DFT results

AgPd<sub>3</sub>S<sub>4</sub> in P4<sub>2</sub>/m, #84 was studied in r²SCAN, where its mean Bader effective charge Q<sub>B</sub> of Ag equals 0.51 e, its mean Bader effective charge Q<sub>B</sub> of Pd equals 0.40 e and its mean Bader effective charge Q<sub>B</sub> of S equals -0.43 e.
Within r2SCAN+rVV10, RbCuScSe<sub>3</sub> in P2<sub>1</sub>/m, #11 is found to have a reflectance (λ = 450 nm) of 23 %, a reflectance (λ = 550 nm) of 17 %, a reflectance (λ = 633 nm) of 16 % and a reflectance (λ = 650 nm) of 15 %.